crystal & symmetry & method & remark & formation energy [eV per atom] \\
\hline
Fe$_6$IrRh$_2$Au$_3$ & #12 & PET-OMat-S (machine-learned potential) & - & 0.05 \\
MoBiAs & #12 & r2SCAN+SOC & - & 0.16 \\
Hf$_2$NiSi$_2$ & #71 & r2SCAN+rVV10 & - & -0.89 \\
HfZr2VN4 & I4/mmm & DFT-r2SCAN & not the ground state & -1.76 \\
LaLuY$_2$O$_6$ & #6 & DFT-PBEsol & - & -3.54 \\
RuNiGaAl & Pmmm & optB86b-vdW & - & -0.55 \\
MnHfF$_6$ & #148 & DFT-PBEsol & - & -3.21 \\
Ta2CuAs4 & P-4m2 & MACE-MPA-0 (machine-learned potential) & - & -0.13 \\